{"formula": "pristine Pt(111)", "case": "surface Pt atom (bonded to 9 Pt, and to N of the adsorbate; 0.2 Å above the adsorbate-free surface's top heavy atom; one of 2 alike) beside intact adsorbed Hf(NMe2)4, adsorbed at an areal density of 0.94/nm²", "xc": "PBEsol ΔSCF on r²SCAN+rVV10 geometries", "remark": "its lab check passed, but had no case like this", "Pt 4f7/2 BE (vs. EF, one-point calibration to experiment) [eV]": 71.50, "binding energy offset of the platinum 4f7/2 photoemission peak from the substrate's own peak [eV]": 0.43}
{"formula": "beta-Si3N4", "sg": "P63/m", "case": "Mg on Si's site next to Si on N's site, charge -2, spin 1/2, on the N site with 3 Si at a mean 1.74 Å, about Cs symmetry, nucleus: Mg with 4 N at 1.89 to 2.29 Å and 1 Si at 2.46 Å, part of the defect, 2.46 Å from the atom with the most spin", "xc": "HSE06", "magnesium-25 quadrupole coupling constant eQV_zz/h [MHz]": 21.4, "η": 0.01, "Voronoi spin population of the atom [electrons]": 0.108, "s-orbital spin population in the atom's PAW sphere [electrons]": 0.004, "p-orbital spin population in the atom's PAW sphere [electrons]": 0.013, "atomic d spin population ρd (PAW sphere) [electrons]": 0.009}
{"formula": "amorphous In-Zn-O with In:Zn = 1:2", "case": "Zn atom (bonded to 5 O; 3.35 Å from the defect) at an O vacancy holding one H (charge -1; as H on metal; the missing O was bonded to 3 Zn; nearest metals Zn at 1.7 Å, Zn at 1.7 Å, Zn at 2.8 Å, Zn at 3.1 Å and In at 3.1 Å)", "xc": "r²SCAN", "remark": "such values missed their lab check; a learned potential made the glass; it may ionize in a larger cell; metals trap two of the electrons, and in HSE06 such forms are almost never as stable as charge +1; includes a lasting rearrangement of the glass", "⁶⁷Zn quadrupolar coupling constant C_Q [MHz]": 14.3, "quadrupole asymmetry parameter η": 0.72}
{"formula": "Ni₂Si", "sg": "Pnma", "case": "bound B–vacancy pair, with the vacancy on the Si site,", "xc": "r²SCAN+rVV10 on rescaled r²SCAN geometries", "remark": "not checked against measurements", "log₁₀ cv for 50% B trapping at 100 °C (cv in vacancies per host atom)": -42.7, "log₁₀ cv for 50% B trapping at 400 °C (cv in vacancies per host atom)": -23.9, "log₁₀ cv for 50% B trapping at 800 °C (cv in vacancies per host atom)": -15.3}
{"formula": "hydroxylated m-HfO₂(1̄11) (2.3 terminal OH and 2.3 μ-OH per nm²)", "case": "band of the bend of OH bonded to two Hf (the 5th highest in wavenumber of 6 such; one mode per cell) at the reacting site after the step O-H* + TaCl5 → O-TaCl4* + HCl, A_cell = 1.3 nm²", "xc": "r²SCAN+rVV10", "remark": "such values missed their lab check in r2SCAN+rVV10; the product may have lower forms; less sure, as it couples to atoms that were held", "vibrational frequency in the harmonic approximation [cm^-1]": 765, "harmonic wavenumber after deuteration (H → D) [cm^-1]": 564}
{"formula": "vitreous In₂O₃", "case": "reaction In-O + H2S → In-SH + H-O of one molecule with one In-O bond, before exposure to the molecule, at a single typical 2.14 Å bond, target In 6-fold coordinated by O, leaving O 3-fold by In at 100° and 118° to the bond", "xc": "r²SCAN+rVV10", "remark": "a learned potential made the glass", "net Bader charge of the indium atom under attack [e]": 1.94, "atoms-in-molecules (AIM) net charge of the leaving oxygen [e]": -1.28}
{"formula": "gaseous ZnH(vinyl)", "case": "name: hydrido(vinyl)zinc", "xc": "binary-encounter-Bethe (BEB) theory on G0W0 levels//ωB97X-D3(BJ)", "remark": "not checked against measurements", "electron collisional ionisation rate coefficient in a Maxwellian plasma with kT_e = 2 eV [m³/s]": 2.5e-16, "electron collisional ionisation rate coefficient in a Maxwellian plasma with kT_e = 3 eV [m³/s]": 2e-15, "electron collisional ionisation rate coefficient in a Maxwellian plasma with kT_e = 5 eV [m³/s]": 1.2e-14, "electron collisional ionisation rate coefficient in a Maxwellian plasma with kT_e = 10 eV [m³/s]": 6.2e-14}
{"formula": "amorphous Ga-Zn-O with Ga:Zn = 5:1", "case": "Ga atom (bonded to 4 O; 3.96 Å from the defect) at interstitial H (charge -1; as H on metal; nearest metals Zn at 1.6 Å, Ga at 1.7 Å, Ga at 3.0 Å, Ga at 3.1 Å and Ga at 3.6 Å)", "xc": "r²SCAN", "remark": "such values missed their lab check; a learned potential made the glass; usually not the lowest form at this charge", "C_Q(⁷¹Ga) [MHz]": -22.7, "quadrupole asymmetry parameter η": 0.73}
{"formula": "clean α-Al₂O₃(0001) surface", "case": "top Al atom (originally bonded to 3 O) carrying 1 acnac (the surface has 1 H on its O atoms; acnac = 4-iminopent-2-en-2-olate), A = 1.37 nm² per surface cell", "xc": "r²SCAN+rVV10", "Al atom outward displacement [Å]": 0.41}
{"formula": "Zr(NEtMe)4 adsorbed on Ge(100)-(2×1), with one H on each dimer atom", "case": "associative (non-dissociative) adsorption at 0.39 nm⁻²", "xc": "HSE06-D3//r²SCAN+rVV10", "remark": "not checked against measurements", "ΔE_ads (negative means binding) [eV]": -0.92}
{"formula": "zinc-blende GaP", "sg": "F-43m", "case": "N on P's site next to Te on P's site, charge +1, Cs symmetry, local vibrational mode: the highest of 3, mainly a stretch of Ga-N", "xc": "RPBE at r²SCAN's lattice", "ω_harm (64-site cell, 1 k-point) [cm^-1]": 500}
{"formula": "amorphous In-Ga oxide (In:Ga = 1:1)", "case": "In atom (bonded to 5 O; 3.69 Å from the defect) at interstitial H (charge -1; as H on metal; nearest metals Ga at 1.8 Å, In at 1.9 Å, In at 3.0 Å, In at 3.6 Å and In at 3.7 Å)", "xc": "r²SCAN", "remark": "such values missed their lab check, which had only other elements; a learned potential made the glass; usually not the lowest form at this charge; includes a lasting rearrangement of the glass", "QCC C_Q for In-115 [MHz]": 244, "quadrupole asymmetry parameter η": 0.73}
{"formula": "rutile GeO2 (P42/mnm) with Mo on 4.17% of the Ge sites (1.5×10²¹ cm⁻³)", "case": "periodic array of neutral dopants, at the undoped r2SCAN lattice, no spin-orbit coupling", "xc": "LAK on r²SCAN geometries", "remark": "not checked against measurements", "calculated Ē(second-lowest majority-spin Mo d gap level) − E_VBM [eV]": 1.93, "calculated bottom of the second-lowest majority-spin Mo d level in the gap (above the valence band edge) [eV]": 1.91, "calculated top of the second-lowest majority-spin Mo d level in the gap (above the valence band edge) [eV]": 1.96, "occupation of the second-lowest majority-spin Mo d level in the band gap [%]": 100, "share on Mo of the second-lowest majority-spin Mo d level in the gap [%]": 70}
{"formula": "ligand-exchange pathway from MoF₅ + BCl₃ to MoClF₄ + BCl₂F in the gas phase", "xc": "ωB97M-V//ωB97X-D3(BJ)", "κ_Eckart (highest TS, 100 °C)": 1, "κ_Eckart (highest TS, 200 °C)": 1, "κ_Eckart (highest TS, 300 °C)": 1, "κ_Eckart (highest TS, 400 °C)": 1}
{"formula": "single Ti adatom on a free-standing MoS₂ (2H) monolayer at 2% biaxial compression", "xc": "r²SCAN+rVV10", "remark": "the same atoms are lower as another defect; not checked against measurements", "E_f (q = 0) vs. hcp Ti [eV]": 2.54}
{"formula": "CCO adsorbed on the Al/Ru termination of RuAl(110)", "xc": "r²SCAN+rVV10//rev-vdW-DF2", "remark": "the same calculation in rev-vdW-DF2 missed its lab check; the slab's lower magnetic state isn't used", "formation energy taking CH₄(g), H₂O(g) and H₂(g) as reference states [eV]": 3.23}
{"formula": "amorphous In-Ga-Zn oxide (In:Ga:Zn = 5:1:3)", "case": "In atom (neighbours O at 2.07, 2.09, 2.14 and 2.24 Å; H at 1.80 Å; nearest metal Zn at 2.92 Å; 1.8 Å from the defect) at interstitial H (charge -1; as H on metal; nearest metals In at 1.8 Å, In at 1.9 Å, Zn at 2.8 Å, Ga at 2.9 Å and Zn at 3.2 Å)", "xc": "LAK ΔSCF on r²SCAN geometries", "remark": "not checked against measurements; a learned potential made the glass; usually not the lowest form at this charge; without the cell's charged background, about 0.2 eV higher per unit of positive charge", "ΔBE(In 3d) relative to the In mean in the defect-free film [eV]": -0.15}
{"formula": "H interstitial near the interface of SiO₂ on the (0001) and (000-1) faces of 4H-SiC, model 3", "case": "4.7 Å into the 4H-SiC from interface 2, the C face, (000-1), of 4H-SiC against SiO2, bonded to 1 C at charge +1, bonded to 3 Si at charge -1", "xc": "HSE06", "remark": "one site in one model; shallow levels aren't counted", "equilibrium defect charge at EF − EV = 0, referenced to the 4H-SiC valence band [e]": 1, "thermodynamically stable charge state with the Fermi level at the 4H-SiC CBM [e]": -1}
{"formula": "subsurface interstitial N under the Al/Ir-terminated IrAl(110) surface", "case": "the most weakly bound atom of an adsorbed layer of 5.9 N atoms/nm² (3 per cell), with the others left on the surface, most stable site up to 2.15 Å deep", "xc": "rev-vdW-DF2", "remark": "the layer reconstructs the surface, and other reconstructions may be lower", "frozen-host frequency of the lowest-lying of the three vibrational modes of the nitrogen atom [cm^-1]": 366, "ν_mid(N) (middle of 3 modes, fixed host) [cm^-1]": 412, "highest of the three vibrational frequencies of N (host atoms fixed) [cm^-1]": 588}
{"formula": "SiO₂ on Si(001)", "case": "Si dangling bond (backed by three Si, a centre of the Pb family) near the interface, 0.9 Å into the Si from interface 1, total charge 0, reaction: Si-H + H′2 → Si-H′ + HH′", "xc": "r²SCAN", "remark": "one path at one site in one model; the same calculation in HSE06 missed its lab check", "activation energy of the forward reaction [eV]": 2.64, "back-reaction barrier, Eb,rev [eV]": 2.50, "reaction energy (negative = exothermic) [eV]": 0.14}
{"formula": "diamond cubic Si", "sg": "Fd-3m", "case": "Bi on Si's site next to C on Si's site, net spin 0 μB at charge +1 and 1 μB at charge 0", "xc": "HISS", "remark": "such values missed their lab check", "vertical defect-to-conduction-band transition energy, initial charge 0 [eV]": 0.92, "vertical emission energy for radiative hole capture at charge state 0 [eV]": 0.50}
{"formula": "(0001)-oriented wurtzite-phase ZnO, surface-hydroxylated to 5.6 bridging OH groups/nm²", "case": "C atom (in C5H13InNO; bonded to 3 H and N; one of 2 alike) of the adsorbed product of the step O-InMe(dmp)* + H2O → O-In(OH)(dmp)* + CH4 (earlier: InMe2(dmp) binds at O-H and loses Me as CH4; dmp = 3-dimethylaminopropyl), adsorbed at an areal density of 0.92/nm²", "xc": "PBEsol ΔSCF on r²SCAN+rVV10 geometries", "remark": "its lab check passed, but had no case like this; the slab has an unscreened polarization field; the slab's own field lowers the top's lines by roughly 0.2 eV against the substrate's; the product may have lower forms", "C 1s BE (vs. E_vac of the adsorbate-free surface, one-point calibration to experiment) [eV]": 289.26}
{"formula": "Ru at the Σ19 (331)[1-10] symmetric tilt grain boundary in fcc Cu", "case": "substituting for Cu, 0.9 solute atoms per nm²", "xc": "r²SCAN + Landauer transport", "remark": "this method missed its lab check on pure metals' clean boundaries; may not be converged", "excess specific resistance relative to the clean boundary [fΩ m²]": 0.129, "Sharvin-corrected specific resistance [fΩ m²]": 0.383, "mean electron reflection probability [%]": 30.7, "Landauer G/A [×10¹⁵ S/m²]": 0.8014}
{"formula": "amorphous In-Ga oxide (In:Ga = 1:5)", "case": "O atom (bonded to 3 Ga; 2.71 Å from the defect) at interstitial H (charge +1; as a hydroxyl; nearest metals Ga at 2.3 Å, Ga at 2.5 Å, Ga at 2.6 Å, Ga at 3.0 Å and Ga at 3.2 Å)", "xc": "LAK on r²SCAN geometries", "remark": "such values missed their lab check; a learned potential made the glass", "¹⁷O C_Q [MHz]": 5.53}